Calculated properties

* sinoite (disilicon dinitride oxide), N antisite on the O site complexed with an interstitial H atom (N_O–Hᵢ), charge -1, spin 1/2, about Cs symmetry, nucleus: H with 1 N at 1.03 Å, part of the defect, 2.42 Å from the atom with the most spin: PBEsol on HSE06 geometries (remark: this charge is never the stable one) isotropic hyperfine constant a of the ¹H nucleus 132 MHz, ¹H dipolar hyperfine coupling T (A∥ = a_iso + 2T) 1.61 MHz, atomic spin population (Voronoi partitioning) 0.088 electrons
* H₂/Ir(111) with 3.1 acac nm⁻² preadsorbed, 1.61 nm² cell, acac: acetylacetonate: optB88-vdW//rev-vdW-DF2 (remark: the same calculation in rev-vdW-DF2 missed its lab check on clean surfaces; an adsorbed state may be short-lived; only a state on top of the layer, and a chemisorbed one may have been missed; it may split as it lands; the layer has a lower arrangement that the search missed; the search may have missed a lower arrangement of the layer) E_ads (negative if bound) -0.08 eV
* aqueous conversion of [Sn(C6H5N3)(OH)(H2O)2]⁺ (distorted seesaw, singlet, ligand bound by 1 ring N, protonated at ring N) to [Sn(C6H5N3)(OH)(H2O)]⁺ (trigonal pyramidal, singlet, ligand bound by 1 ring N, protonated at ring N), balanced by liquid water; ligand, in any protonation state: benzotriazole: r2SCAN-D4/SMD//B3LYP-D4 with no outer waters (remark: not checked against measurements) standard ΔG at 25 °C -7.5 kJ mol⁻¹
* oxidative attack of CH3C(O)OOH on the Ge–H bond of the SiGe model cluster Ge(SiH₃)₂F-H in aqueous solution, 3 further explicit waters, etchant at 1 mol/L, an alternative to the lowest path found, one-step oxidation: PBE0-D3(BJ)/SMD//B3LYP-D4 (remark: this method missed its lab check; ωB97M-V's barriers for Ge and SiGe are far above those from measured etch rates) activation free energy at 25 °C (largest rise from the reactants or any earlier minimum) 102.2 kJ mol⁻¹
* single gas-phase pair of neutral Ne and P atoms, lowest electronic state found, relative to the separate atoms: scalar-relativistic r2SCAN (remark: not checked against measurements) V(r = 0.35 Å) 997.1 eV, V(r = 0.4 Å) 719.4 eV, V(r = 0.45 Å) 540.3 eV, V(r = 0.5 Å) 420.7 eV, V(r = 0.6 Å) 260.8 eV, V(r = 0.7 Å) 149.9 eV
* bare AlN(10-10), band of the rock of CH3 bonded to Si (mixed with the rock of CH3 bonded to Al and Si; the 2nd highest in wavenumber of 3 such; 2 modes per cell) at the reacting site after the step SiMe3(NMe2) → SiMe3* + NMe2*, 0.9 nm² cell: rev-vdW-DF2 (remark: not checked against measurements; the product may have lower forms) IR intensity per cell from the dynamic dipole normal to the surface 1.0 km/mol
* Ti₅Si₃ (pentatitanium trisilicide) (P6₃/mcm), C-on-Si substitution (C_Si): r²SCAN (remark: not checked against measurements) formation energy relative to the most stable C site in the extreme Ti-rich limit, where a native defect has zero formation energy 1.10 eV, formation energy relative to the most stable C site in the extreme Si-rich limit, where a native defect has zero formation energy 3.71 eV, E_f − E_f,min for C sites at mid-range chemical potentials 2.41 eV
* amorphous Al₂O₃ on the (2̄01) surface of β-Ga₂O₃, O atom (bonded to 3 Al at 1.79 to 1.93 Å and 1 Ga at 2.14 Å; 1.0 Å into the amorphous Al2O3 from the interface) in a stack: HSE06 (remark: one small model of the interface; the glass has partly ordered) ground-state intrinsic atomic orbital (IAO) charge on the oxygen atom -0.84 e
* the aqueous conversion of [Cu(C7H5O2)(H2O)2] (T-shaped, singlet, ligand bound by 1 carboxyl O) to [Cu(C7H5O2)(H2O)3] (seesaw, singlet, ligand bound by 1 carboxyl O), balanced by liquid water; ligand, in any protonation state: benzoate: PBE0-D3(BJ)/SMD//B3LYP-D4 with no outer waters (remark: not checked against measurements) standard ΔG at 25 °C 8.5 kJ mol⁻¹
* Si(OH)(OtBu)3 adsorbed on α-cristobalite SiO2(101) with 4.9 single silanols per nm², coverage 0.61 per nm², intact: ωB97M-V//r2SCAN+rVV10 (remark: the same calculation in r2SCAN+rVV10 missed its lab check) adsorption energy E_ads (negative = exothermic) -1.55 eV
* surface-hydroxylated m-ZrO₂(1̄11) (4.5 OH_br/nm²), C atom (bonded to 3 H and Si; one of 3 alike) of intact adsorbed SiMe3Cl, coverage 0.75 per nm²: HSE06 ΔSCF on r2SCAN+rVV10 geometries (remark: its lab check passed, but had no case like this; at best metastable, as a reacted form is lower) C 1s core-level binding energy (CLBE, from the surface's pre-adsorption vacuum level, aligned to one measured peak) 289.89 eV
* wurtzite-structure AlN with 33.3% of its cation sites occupied by Lu, (0001) film at +1% biaxial strain, one quasi-random Al32Lu16N48 cell: r²SCAN (remark: not checked against measurements) vL along c at constant D 6.56 km s⁻¹
* the asymmetric 103° grain boundary (1 3 -3)/(2 0 -3) in C54 TiSi2, with a the shortest axis and c the longest: r²SCAN distance from the center of the largest interstitial hole to the nearest nucleus 2.11 angstrom
* first transition state in the aqueous cleavage of the Si-N bond of Si(OH)3-NHSiH3 (a cluster model of silicon nitride) by HO2⁻ (keeping its O-O bond), 3 further explicit waters, etchant at 1 mol/L, associative path; at this point: Si-O forms: B3LYP-D4/C-PCM Si–N distance to the leaving group 1.735 angstrom, imag. freq. (abs. value) 137 cm^-1, forming Si–O bond distance 2.406 angstrom, ∠(incoming group···central atom–leaving group) 83 °
* surface reaction CH₃CO_ads → CH₃_ads + CO_ads over Rh(211): RPBE//rev-vdW-DF2 (remark: not checked against measurements) reaction energy relative to isolated adsorbed species, without coadsorbate interactions -0.55 eV
* InGaZnO₄ (IGZO) (P2/m), Si-on-Ga substitution complexed with a Si-on-Ga substitution (Si_Ga–Si_Ga), Ga and Zn ordered in rows, charge +2, Ci but nearly C2h symmetry, local vibrational mode: the 7th highest of 8: r²SCAN (remark: its lab check passed, but had no case like this) harmonic isotope shift for ²⁸Si → ³⁰Si at both Si atoms of the defect -4.1 cm^-1
* gas-phase dissociation Ni(CO)2(py) → Ni(CO)2 + pyridine, py: pyridine: r2SCAN-D4//ωB97X-D3(BJ) (remark: not checked against measurements) BDE(0 K) 1.31 eV
* bare NiSi (010) substrate (Pnma axes, b < a, c), surface Ni atom (bonded to 5 Si, and to Ga of the adsorbate; 0.1 Å below the adsorbate-free surface's top heavy atom) beside intact adsorbed GaMe3, coverage 0.89 per nm²: RPBE ΔSCF on r2SCAN+rVV10 geometries (remark: its lab check passed, but had no case like this; the thin slab distorts; the surface is metastable, as it has a lower form; at best metastable, as a reacted form is lower) nickel 2p3/2 core-electron binding energy shift (ΔCEBE) from the same level in the substrate -0.58 eV
* aqueous Ge-O scission with HF as the etching species (GeF₃-OSiH₃ cluster for SiGe oxide), 3 further explicit waters, etchant at 1 mol/L, an alternative to the lowest path found, associative path: r2SCAN-D4/SMD//B3LYP-D4 (remark: this method missed its lab check; rough, as a constrained structure stands in for a saddle) activation free energy at 25 °C (largest rise from the reactants or any earlier minimum) 42.1 kJ mol⁻¹
* Al_Zr–V_O complex at the 180° (100) domain wall in orthorhombic Pca2_1 ZrO₂, with the tetragonal pattern reversed and the polar layers in register, charge +1, defect at (0, 0, 0) and (0.25, -0.25, -0.25) of the non-polar parent's cell, 3-fold O site, one defect per 51 Å² of wall, wall moving with oxygen crossing the cation plane: PBEsol on r2SCAN+rVV10 geometries (remark: not checked against measurements) domain-wall motion barrier without the defect, for the same wall area 0.086 eV
* an isolated pair of neutral Na and Ca atoms, lowest electronic state found, the interaction energy over the bare nuclei's repulsion: scalar-relativistic r2SCAN (remark: not checked against measurements) interatomic screening function at 1.5 Å separation 0.00504, interatomic screening function at 1.6 Å separation 0.00390, interatomic screening function at 1.8 Å separation 0.00248, interatomic screening function at 2 Å separation 0.00169, interatomic screening function at 2.2 Å separation 0.00119, interatomic screening function at 2.4 Å separation 0.000843
* a-InGaZnO (In:Ga:Zn = 1:3:2), In atom (with a share of the trapped electrons; neighbours O at 2.12, 2.18, 2.38 and 2.42 Å; nearest metal Ga at 2.64 Å; 2.2 Å from the defect) at an O vacancy holding one H (charge -1; as H on metal; the missing O was bonded to 1 In and 3 Ga; nearest metals Ga at 1.8 Å, Ga at 2.2 Å, In at 2.2 Å, Ga at 2.4 Å and Ga at 3.0 Å): LAK ΔSCF on r2SCAN geometries (remark: not checked against measurements; a learned potential made the glass; metals trap two of the electrons, and in HSE06 such forms are almost never as stable as charge +1; includes a lasting rearrangement of the glass; without the cell's charged background, about 0.2 eV higher per unit of positive charge) core-electron binding energy shift ΔCEBE of In 3d from the In mean in the defect-free film -0.28 eV
* 3C-silicon carbide, Si monovacancy complexed with an interstitial H atom (V_Si–Hᵢ), 3C polytype, charge 0, spin 3/2, about C3v symmetry, nucleus: Si with 4 C at 1.88 to 1.89 Å, 4.61 Å from the atom with the most spin, mean of 3 alike: PBEsol on HSE06 geometries (remark: a state with opposed spins is lower; not HSE06's ground state; the isotropic part lacks core polarization) ²⁹Si isotropic hf coupling (Axx + Ayy + Azz)/3 -1.86 MHz, ²⁹Si anisotropic HFCC A_aniso (A∥ = A_iso + 2A_aniso) -0.52 MHz
* dissociation of WCl₃Br into WCl₃ and Br in the gas phase: CCSD(T)//ωB97X-D3(BJ) (remark: not checked against measurements) BDE(0 K) 3.13 eV
* decomposition of chemisorbed or physisorbed AlCl₂ to surface-bound AlCl and Cl on Al/Sc-terminated Al₃Sc(111): harmonic transition-state theory on RPBE//rev-vdW-DF2 decadic logarithm of the forward rate coefficient in s⁻¹ at 200 °C 11.0, decadic logarithm of the forward rate coefficient in s⁻¹ at 300 °C 11.3, decadic logarithm of the forward rate coefficient in s⁻¹ at 400 °C 11.5, log10 of the reverse rate constant in s⁻¹ at 300 °C, per site at unit coverages 10.5
* amorphous HfOF₂ model, reaction HfBr3* + F* → Hf vacancy + HfFBr3(g) at a top Hf atom (originally bonded to 6 F), 1.39 nm² cell: HSE06-D3(BJ)//r2SCAN+rVV10 (remark: not checked against measurements; a state may be metastable; one site of one small amorphous model) etch product desorption energy 2.54 eV
* the reaction Al(CH2CHCH2)(CH3)2* → Al(CH3)2* + CH2CHCH2* on Al/Co-terminated CoAl(110): harmonic transition-state theory on r2SCAN+rVV10//rev-vdW-DF2 (remark: the same calculation in rev-vdW-DF2 missed its lab check on barriers; a bond is so stretched that an adsorbate may be little more than its pieces; only an estimate, as no saddle converged; the slab's lower magnetic state isn't used) decadic logarithm of the forward rate coefficient in s⁻¹ at 200 °C 12.2, decadic logarithm of the forward rate coefficient in s⁻¹ at 300 °C 12.4, decadic logarithm of the forward rate coefficient in s⁻¹ at 400 °C 12.5
* gas-phase ligand exchange between Ga(C₂H₅)₃ and SiH₂Cl₂ to form Ga(C₂H₅)₂Cl and SiH₂ClCH₂CH₃: transition-state theory with Eckart tunneling on ωB97M-V//ωB97X-D3(BJ) (remark: not checked against measurements) high-pressure-limit log₁₀(reaction efficiency per collision) at 100 °C -18.0, high-pressure-limit log₁₀(reaction efficiency per collision) at 200 °C -15.5, high-pressure-limit log₁₀(reaction efficiency per collision) at 300 °C -13.9, high-pressure-limit log₁₀(reaction efficiency per collision) at 400 °C -12.7
* gaseous AsHCl2, name: dichloroarsine: CCSD(T)//ωB97X-D3(BJ) (remark: not checked against measurements) AIE 10.03 eV, adiabatic electron affinity EA_ad 1.68 eV, anion VDE 3.78 eV
* GaSb (gallium antimonide) (F4̄3m), Te_Sb at the (111) intrinsic stacking fault, charge +1: HSE06 on r2SCAN geometries (remark: not checked against measurements) dopant segregation energy at the site closest to the fault plane, taken from the side of the polar fault with the lower dopant energy, negative values meaning segregation is favored -0.019 eV
* wurtzite MgO with 8 Be for Mg in 16 formula units, one quasi-random cell, stress-free: HSE06 on r2SCAN+rVV10 geometries (remark: not checked against measurements; the rock-salt cell is probably only metastable; the wurtzite cell's phonons weren't tested) energy relative to the rock-salt phase -172.6 meV per formula unit
* B20 CoSi(001) / about 10 Å of melt-quenched TiN / B20 CoSi(001) junction, the lowest in energy of 3 small samples, listed from the bottom up, close-packed rows parallel: r²SCAN (remark: a learned potential made the glass; the film is partly ordered) net Bader charge per unit area of the lower CoSi -1.5 e/nm², areal Bader charge density of the TiN 4.1 e/nm², net Bader charge per unit area of the upper CoSi -2.6 e/nm²